DFT results

compound  symmetry  system  functional  calculated band gap [eV]  measured
ordered ScP₀.₅As₀.₅  P6₃/mmc, #194  (11-20) facet, t_film = 3.8 Å  HSE06  1.77  -
vanadium digermanide  I4/mmm, #139  (100) facet, t_film = 4.9 Å  HSE06  0.00  -
Sr2Pt2GaAl  Ibam  -  BEEF-vdW  0.00  -
gallium fluoride  R-3m, #166  -  DD-r2SCANH  11.03  GaF3 (R-3c): band gap 9.8 eV